Formula & Symmetry & Case & Theory & Remark & Result \\
\hline
amorphous In-Ga-Zn oxide (In:Ga:Zn = 3:1:1) & - & In atom (bonded to 6 O; 2.60 Å from the defect) at interstitial H (charge +1; as a hydroxyl; nearest metals In at 2.6 Å, In at 2.6 Å, In at 2.8 Å, In at 2.9 Å and In at 3.1 Å) & HSE06 on r2SCAN geometries & such values missed their lab check, which had only other elements; a learned potential made the glass & ¹¹⁵In C_Q 150 MHz \\
cubic diamond (C) & - & interstitial nickel atom, neutral charge state, defect density 1×10²⁰ cm⁻³ & r2SCAN + T-matrix and Boltzmann transport & this method missed its lab check & κ$_L$ (300 K, boundary MFP 20 nm) 57.9 W/(m K); κ$_L$ (300 K, boundary MFP 100 nm) 140 W/(m K); κ$_L$ (300 K, boundary MFP 1000 nm) 233 W/(m K) \\
β-Ga$_2$O$_3$ & - & carbon incorporated on the oxygen sublattice, O site with Ga coordination number 3 and average bond distance 1.91 Å, supercell moment 1 μB for charge +3, 0 μB for charge +2, metastable atomic arrangement for charge +3 & r2SCAN & it has rearranged away from the named sites; one charge is never the lowest (negative U); such values missed their lab check & PL FWHM (0 K, electron capture, initial charge +3) 0.56 eV \\
polar Pca2₁ phase of HfO$_2$ with 9.38 cat.% Be and compensating vacancies on 4.69% of O sites & - & stress-free, single Hf$_{29}$Be$_3$O$_{61}$ special quasirandom structure, collective polarization reversal through the Pbcm intermediate with oxygen crossing the cation planes & PBEsol & not checked against measurements; the polar phase is strongly distorted; a more distorted form of the stress-free polar phase is lower; includes an atom's hop to another site & ΔE$_{sw}$ (switching barrier) 132.2 meV per formula unit; energy of the polarization-reversed state with respect to the starting state, for a fixed dopant arrangement 19.0 meV per formula unit; spontaneous polarisation along c, taken as half the switched charge 74.0 μC/cm² \\
an isolated pair of neutral Y and Lu atoms & - & lowest electronic state found, head-on collision, by centre-of-mass energy & scalar-relativistic MP2 & not checked against measurements; less sure, as one determinant describes the pair poorly & minimum internuclear distance at a collision energy of 3000 eV 0.511 angstrom \\
one added water molecule (whole or as two hydroxyls) in amorphous Ga-Zn oxide (Ga:Zn = 1:1) & - & at a site beside a void where it rests at charge 0 as two hydroxyls, with O bonded to Zn at 2.10 Å, Zn at 2.16 Å, Ga at 2.16 Å, and O bonded to Ga at 1.88 Å, Zn at 2.17 Å, Zn at 2.44 Å, Fermi level at the conduction band minimum, against water vapour & HSE06 (relaxed in HSE06) & a learned potential made the glass; not checked against measurements, and a related check on crystals missed; without dispersion; one site in one model & defect formation energy, q = 0 -0.86 eV \\
Hf$_7$P$_4$ & C2/m, no. 12 & - & r2SCAN+rVV10//rev-vdW-DF2 & only collinear orders in a small cell were searched & total magnetization per formula unit 0.43 μB; maximum on-site magnetic moment 0.10 μB \\
MeCHO adsorbed on bare β-Mo2N(001) & - & non-dissociative adsorption, θ = 0.69 nm⁻² & r2SCAN+rVV10 & the surface is metastable, as it has a lower form & Q$_{Bader}$(adsorbate), net -0.93 e; work function change upon adsorption -0.22 eV \\
In(OH)$_2$(H$_2$O)-PH$_2$ + H$_2$O$_2$ reaction in water (In–P bond oxidation, cluster model of InP) & - & multistep oxidation in 1 M etchant with 3 extra explicit solvent waters & ωB97M-V/C-PCM//B3LYP-D4 & this method missed its lab check; includes the metal's uptake of water; the metal may hold too few waters & Gibbs energy of the fourth intermediate relative to the separated reactants (with the bond whole and a new group other than water on the metal after the oxidant has split, 25 °C) -338.8 kJ/mol; Gibbs free energy of the fifth transition state (2 H transfers) relative to the separated reactants at 25 °C -302.2 kJ mol⁻¹; Gibbs energy of the fifth intermediate relative to the separated reactants (with the bond whole and a new group other than water on the metal after the oxidant has split, 25 °C) -317.8 kJ/mol; ΔG(TS6, In–P cleavage) vs. separated reactants at 25 °C -284.2 kJ mol⁻¹; Gibbs free energy change from the separated reactants to the product complex at 25 °C -354.2 kJ mol⁻¹ \\
the gas-phase dissociative electron attachment e⁻ + tBuNHNH2 → (CH3)3CNNH2⁻ + H & - & parent molecule: tert-butylhydrazine & ωB97M-V//ωB97X-D3(BJ) & not checked against measurements & thermochemical onset at 0 K 3.35 eV \\
gaseous HfMe(NMe2) & - & name: (dimethylamido)(methyl)hafnium & ωB97M-V without VV10//ωB97X-D3(BJ) & the spin-orbit correction may lower a closed shell slightly too much & permanent dipole moment (PDM) 1.66 D \\
low-density amorphous InGaZnO$_4$ (4.75 g/cm³) & - & O atom (bonded to 2 In and 2 Zn; 3.69 Å from the defect) at an O vacancy holding one H (charge +1; as H on metal; the missing O was bonded to 2 In and 1 Ga; nearest metals Ga at 1.9 Å, In at 2.4 Å, In at 2.9 Å, Zn at 3.3 Å and Zn at 4.0 Å) & r2SCAN & such values missed their lab check; a learned potential made the glass & C_Q(¹⁷O) -2.62 MHz; quadrupolar asymmetry 0.82 \\